Calculated properties

tetragonal Al2InPo4Tl (space group P4/mcc, tetragonal) by r²SCANh -> calculated band gap 0.50 eV
orthorhombic CuLa2N3 (space group Immm, orthorhombic) by DFT (PBEsol) -> formation energy -0.81 eV per atom
rhombohedral LaSe2Tl (space group R-3m, rhombohedral) by r2SCAN meta-GGA -> mh* (harmonic average over directions) 0.360 m_0, isotropic shear modulus μ (Hill approximation) 20.55 GPa, E_Hill 52.38 GPa, C11 70.71 GPa, C12 23.19 GPa
orthorhombic Al2C6HfTa6 (space group Immm, orthorhombic) by PET-MAD-S 1.6 (machine-learned potential) -> isotropic shear modulus μ (Hill approximation) 120.8 GPa, E_Hill 309.2 GPa, ν_VRH 0.279, longitudinal sound velocity vl (polycrystalline) 5.735 km s⁻¹, polycrystalline transverse sound velocity 3.174 km s⁻¹, Debye temperature ΘD from the average sound velocity 449.7 K